Calculated properties

Cl-Si(111) surface, reaction GeH2(g) + Cl* → GeH2Cl* (insertion in a surface bond) at a surface Si atom, cell area 1.15 nm²
functional: RPBE//r2SCAN+rVV10
remark: not checked against measurements
adsorption energy E_ads of the reactant (negative = exothermic): 0.06 eV
energy change on forming the product from the separated reactants: -1.07 eV

loss of one Cl atom from adsorbed MoCl5 to the Mo(110) surface, leaving MoCl4* and Cl*, at a silicon precoverage of 10.7 atoms per nm², supercell area of 1.12 nm²
functional: harmonic transition-state theory on optB88-vdW//rev-vdW-DF2
remark: the same calculation in rev-vdW-DF2 missed its lab check on clean surfaces' barriers; an adsorbed state may be short-lived; it may split as it lands; no saddle, as the path falls straight to the products; may be too fast, as any rise to the separated fragments isn't counted
log10 of the forward rate constant in s⁻¹ at 200 °C: 9.6
log10 of the forward rate constant in s⁻¹ at 300 °C: 10.1
log10 of the forward rate constant in s⁻¹ at 400 °C: 10.4

complex of one oxygen vacancy and 2 hydrogen atoms near the interface between HfO2/SiO2 and Si0.75Ge0.25(001) strained to the Si lattice, at a depth of 0.9 Å in a-SiO2 from interface 1, its boundary with the upper Si0.75Ge0.25(001) surface
functional: HISS
remark: one site in one model; not checked against measurements
binding energy of 2 H relative to free atoms (positive = bound), in charge state 0 before and after: 6.00 eV
energy gained on binding 2 isolated hydrogen atoms, Fermi level at the VBM of Si0.75Ge0.25: 6.00 eV
binding energy of 2 H atoms with respect to free atoms, positive for bound, Fermi level at the middle of the Si0.75Ge0.25 band gap: 6.00 eV
binding energy w.r.t. 2 gas-phase H atoms (positive when bound), Fermi level at the conduction band edge of Si0.75Ge0.25: 6.00 eV

amorphous In-Ga-Zn-O (In:Ga:Zn = 2:3:1), O atom (bonded to 3 In; 2.60 Å from the defect) at interstitial H (charge -1; as a hydroxyl; nearest metals Ga at 2.3 Å, Zn at 2.5 Å, Zn at 2.8 Å, Ga at 2.9 Å and In at 2.9 Å)
functional: LAK on r2SCAN geometries
remark: such values missed their lab check; a learned potential made the glass; it may ionize in a larger cell; metals trap two of the electrons, and in HSE06 such forms are almost never as stable as charge +1
oxygen-17 quadrupolar coupling C_Q: 3.40 MHz

amorphous oxide of In and Ga in the atomic ratio 1:1, Ga atom (bonded to 4 O at 1.84 to 1.87 Å), pristine structure from quench run 5
functional: LAK on r2SCAN geometries
remark: such values missed their lab check; a learned potential made the glass
⁷¹Ga quadrupole coupling C_Q (eQV_zz/h): -19.0 MHz

single N2 molecule in an interstitial position in amorphous In2O3, mean across sites adjacent to voids
functional: DD-PBE0 + transition-state theory with r2SCAN prefactors
remark: a learned potential made the glass; not checked against measurements; a lower hop is often missed; one hop doesn't show how mobile it is
common logarithm of the N2 jump rate over the lowest barrier, per second, 100 °C, charge state 0: -7.2
common logarithm of the N2 jump rate over the lowest barrier, per second, 250 °C, charge state 0: -1.6
common logarithm of the N2 jump rate over the lowest barrier, per second, 400 °C, charge state 0: 1.5

amorphous In-Ga-Zn-O (In:Ga:Zn = 1:2:1), O atom (bonded to 3 In and 1 Zn at 2.08 to 2.19 Å), pristine structure from quench run 7
functional: LAK on r2SCAN geometries
remark: such values missed their lab check; a learned potential made the glass
oxygen-17 quadrupolar coupling C_Q: 4.14 MHz

wurtzite AlN with Ca on 16.7% of the cation sites and Zr on 16.7% of the cation sites, (0001) film at +3% biaxial strain, one quasi-random Al32Ca8Zr8N48 cell, uniform polarization reversal through the layered hexagonal structure
functional: r2SCAN+rVV10
remark: not checked against measurements
switching barrier Eb: 151.8 meV per formula unit
total energy change on polarization reversal with the dopant configuration frozen: -18.2 meV per formula unit
spontaneous polarisation along c, taken as half the switched charge: 93.7 μC cm⁻²

reaction [Co(H2O)6]²⁺ + C6H8N3O2⁻ ⇌ [Co(C6H8N3O2)(H2O)3]⁺ + 3 H2O in aqueous solution, ligand, in any protonation state: L-histidinate
functional: PBE0-D3(BJ)/SMD//B3LYP-D4 with no outer waters
remark: the same calculation in ωB97M-V/SMD missed its lab check; the method's mean absolute error on like measurements is 10.0 log units
decadic logarithm of the complexation constant at 25 °C: 20.3

O vacancy with Mg in place of Hf beside it near the interface of monoclinic HfO2(001) on amorphous SiO2, defect depth 0.7 Å from interface 1, host m-HfO2
functional: HISS
remark: one site in one model; shallow levels aren't counted
lowest-formation-energy charge state at the VBM of monoclinic HfO2: 0.00 e
q_stable (EF at CBM of m-HfO2): -1 e

amorphous In-Ga-Zn-O (In:Ga:Zn = 5:1:3), O atom (bonded to 1 In and 3 Zn; 2.42 Å from the defect) at an O vacancy holding two H (charge 0; as two H on metals; the missing O was bonded to 2 In, 1 Ga and 1 Zn; nearest metals Zn at 2.1 Å, Ga at 2.1 Å, In at 2.2 Å, In at 2.3 Å and In at 3.4 Å)
functional: HSE06 on r2SCAN geometries
remark: such values missed their lab check; a learned potential made the glass
oxygen-17 quadrupolar coupling C_Q: -1.72 MHz

an extra La atom in silicon-rich hydrogenated amorphous silicon nitride (SiN:H) with 13% H, charge +1, Fermi level at mid-gap, mean over cells' lowest sites
functional: PBEsol on r2SCAN geometries
remark: not checked against measurements; the glass is a bond-switching model
insertion energy relative to bulk La: -1.28 eV
solution energy referenced to the isolated La atom: -6.03 eV

clean Rh(111) surface after uptake of 1.3 S atoms/nm², 0.75 nm² supercell
functional: r2SCAN+rVV10
remark: r2SCAN+rVV10's magnetism here may be an artefact
mean net atomic charge (Bader) before modification, surface Rh that gains 1 added S neighbors: -0.05 e
Q_Bader (mean, after modification) of surface Rh bonded to 1 added S: 0.05 e
mean Rh–Rh back-bond length before modification, for back bonds that stay intact, surface Rh bonded to 1 of the added S: 2.668 Å
mean d(Rh–Rh) of intact back bonds, post-modification, surface Rh with 1 added S: 2.707 Å

clean (-111) face of HfO2 in the monoclinic phase, Cl atom (in Cl3Si; bonded to Si) of the adsorbed product of the step SiCl3* → SiCl2* + Cl* (earlier: Si2Cl6 dissociates at its bond to SiCl3; SiCl3 = trichlorosilyl), at a coverage of 0.76/nm²
functional: r2SCAN+rVV10
remark: the product may have lower forms
d(Cl–Si): 2.07 Å
z coordinate relative to the highest non-hydrogen atom of the slab without adsorbate: 3.4 Å

carborundum (P63mc, #186), Fe substituting for Si at the C-core basal-plane 90° Shockley partial, 4H polytype, Burgers vector 1/3⟨1-100⟩, line along ⟨11-20⟩, glide plane (0001), core structure: glide set, with the double-period reconstruction, one defect per 12.3 Å of line
functional: DFT (r2SCAN)
remark: not checked against measurements
core-site defect level (0/-1) above bulk Ev: 1.38 eV
charge transition level ε(+1/0) in the bulk, relative to the VBM: 0.52 eV
charge transition level ε(0/-1) in the bulk, relative to the VBM: 0.84 eV

dehydrated amorphous SiO2 with strained, exposed Si sites and 1.4 free OH/nm², surface Si atom (bonded to 4 O, and to N of the adsorbate; 1.0 Å below the adsorbate-free surface's top heavy atom) beside intact adsorbed ZrCp(NMe2)3, at a coverage of 0.69/nm²
functional: r2SCAN+rVV10
remark: one small patch, and a learned potential made the glass; the surface is metastable, as it has a lower form; partly dissociated, with a bond stretched by over 18%; at best metastable, as a reacted form is lower
shortest Si-O bond distance: 1.67 Å
length of the longest silicon–oxygen bond: 1.77 Å
bond length between surface Si and adsorbate N: 1.87 Å

Ru(0001) with no preadsorbed species, band of the symmetric C-H stretch of CH3 bonded to C (2 modes per cell) at the reacting site before the step ZnEt* → Zn* + Et* (earlier: ZnEt2 dissociates at its bond to Et), 1.0 nm² surface cell
functional: rev-vdW-DF2
remark: such values missed their lab check in r2SCAN+rVV10
harmonic freq. (intensity-weighted avg.): 2906 cm-1

titanium(IV) oxide (P42/mnm, #136), rutile-type structure, shear on (110) along [001], other stresses relaxed
functional: DFT (r2SCAN)
remark: past the first instability in r2SCAN
τ_true(γ = 3.5%): 4.48 GPa
τ_true(γ = 7%): 8.87 GPa
τ_true(γ = 10.5%): 13.1 GPa
τ_true(γ = 14%): 17.0 GPa
τ_true(γ = 17.5%): 20.2 GPa
τ_true(γ = 21%): 22.5 GPa

ScF3 (bulk) (Pm-3m), etch reaction ScF3(s) + 2 Hdmae(g) → ScF(dmae)2(g) + 2 HF(g) (dmae = 2-dimethylaminoethoxide)
functional: RPBE//r2SCAN+rVV10
remark: only r2SCAN+rVV10 has a lab check's verdict
net reaction energy per atom removed: 2.64 eV

Si nitride Si-N bond cleavage by HF2⁻ (SiF3-NHSiH3 cluster, aqueous phase), 6 additional explicit water molecules, 1 M etchant, associative mechanism
functional: ωB97M-V/C-PCM//B3LYP-D4
remark: this method missed its lab check; the change with temperature is unreliable; rough, as its top isn't a saddle; ωB97M-V's Si-N barriers are far below those from measured etch rates
log10(k_Eyring/s⁻¹) per bond at 80 °C with 1 mol/L etchant: 5.4

TiSi2 (Cmcm), interstitial Cl, under 1 bar of Cl2, if no compound forms
functional: r2SCAN+rVV10 on rescaled r2SCAN geometries
remark: not checked against measurements
log10 of the equilibrium concentration of dissolved Cl in atoms per host atom at 100 °C: -85.1
log10 of the equilibrium concentration of dissolved Cl in atoms per host atom at 400 °C: -49.5
log10 of the equilibrium concentration of dissolved Cl in atoms per host atom at 800 °C: -32.9

bare Ta(110), ordered monolayer of the sulfonic acid C6H6O3S (R-SO3H → RSO3* + ½ H2, R = phenyl)
functional: rev-vdW-DF2
remark: not checked against measurements; a small difference, which magnifies errors; at one density or more, a packing with broken molecules is lower, so the layer may not last
differential reaction energy per molecule from 4.35 to 5.21 molecules/nm² (negative = favorable): 0.3 eV

disilicon dinitride oxide (Cmc21, #36), C substituting for N neighboring an O vacancy, most stable configuration of each charge state
functional: DD-r2SCAN
remark: the supercell may bias an open shell's anisotropy; not checked against measurements
lowest principal value of the force dipole tensor at defect charge q = 0 (positive when it dilates the crystal): -15.5 eV
intermediate principal elastic dipole component, charge 0 (sign convention: positive = expansive): -1.3 eV
maximum eigenvalue of the elastic dipole tensor Pij for q = 0 (positive = expansive): 3.3 eV

gaseous BOCl2, name: dichlorooxoboron
functional: binary-encounter-Bethe (BEB) theory on Hartree-Fock orbitals with an ωB97M-V threshold
remark: this method missed its lab check; its ionization threshold is unsure
total electron-impact ionization cross section at the peak: 8.31 Å²

InSb (F-43m) with Si on 3.12% of the In sites (4.5×10²⁰ cm⁻³), periodic array of neutral dopants, at the undoped r2SCAN+rVV10 lattice, no spin-orbit coupling
functional: LAK on r2SCAN geometries
remark: not checked against measurements
root-mean-square matrix element for electron scattering by dopants, multiplied by the cell volume, at wavevector transfer 0.83 Å⁻¹ and 0.74 eV from the band edge: 250 eV Å³

adsorbate-free MgO(100), ordered monolayer of the thiol C10H5F17S (R-SH → RS* + H*, R = 1H,1H,2H,2H-perfluorodecyl, H* on a surface anion), surface density 3.25 molecules per nm², 2 in each cell
functional: r2SCAN+rVV10 on rev-vdW-DF2 geometries
remark: this kind of calculation missed its lab check; such changes were mostly too negative; protons moved, so the layer isn't quite the equation's product
ΔΦ (vacuum level shift, no band bending): 1.78 eV

O-transfer channel of the gas-phase Pt(CH2CHCH2)2 + N2O reaction leading to PtO(CH2CHCH2)2 + N2
functional: PW6B95-D3(BJ)//ωB97X-D3(BJ)
remark: the same calculation in ωB97M-V missed its lab check on transition metals' reaction enthalpies; a species has a lower, rearranged form
ΔH_rxn at 298 K: 19.6 kJ/mol

the reaction HCl* → Cl* + H* on Al-terminated RuAl(100) precovered with 5.6 Cl per nm², 1.07 nm² cell
functional: optB88-vdW//rev-vdW-DF2
remark: the same calculation in rev-vdW-DF2 missed its lab check on clean surfaces' barriers; the search may have missed a lower arrangement of the layer; any barrier to entering the layer is left out
transition-state energy relative to the gas-phase reactant: -0.38 eV

SiO2 on (11-20) 4H-SiC, C atom (bonded to 3 Si at 1.77 to 1.78 Å; 2.1 Å from the defect's centre; 6.7 Å into the 4H-SiC from the other interface) at a Si vacancy (charge -3; spin moment 1 μB; 6.8 Å into the 4H-SiC from the interface) in a stack
functional: HSE06 ΔSCF
remark: atoms' shifts narrowly missed their lab check; one small model of the interface; the mean of any spin-split line
C 1s binding energy shift with respect to the same atom without the defect: -3.12 eV

amorphous GeO2, reaction Ge-O + HCl → Ge-Cl + H-O of one molecule with one Ge-O bond, at one 1.75 Å bond picked for a low transition state, with the attacked Ge bonded to 4 O, and the leaving O to 2 Ge at an angle of 119° to the bond
functional: PBE0-D3(BJ) on r2SCAN+rVV10 geometries
remark: barely checked against measurements; a learned potential made the glass; other bonds change too; probably about 0.2 eV too low, to judge by coupled cluster on molecules; the highest of 3 saddles; a higher saddle may lie on the way
transition-state energy relative to the gas-phase molecule and pristine glass: 0.12 eV
activation energy relative to the molecule's lowest-energy state next to the bond: 0.56 eV

hafnium zirconate (Pc, #7), Al substituting for Zr, polar orthorhombic phase, Hf and Zr in alternate (001) planes, charge -1, C1 symmetry, atom: the defect's Al, with 6 O as neighbours
functional: RPBE at r2SCAN's lattice
highest local vibrational mode (LVM) frequency with only this atom allowed to move (96-site supercell, single-k-point sampling): 352 cm-1

reaction Ir(C2H4)2(acac)* → Ir(C2H4)2* + acac* on Ir(111) precovered with 6.2 CH3 per nm², 1.61 nm² cell, acac: acetylacetonate
functional: harmonic transition-state theory on RPBE//rev-vdW-DF2
remark: may be too fast, as any rise to the separated fragments isn't counted
log10(sr) at 300 °C, with sr the reactive sticking coefficient without blocking by the layer: -52.4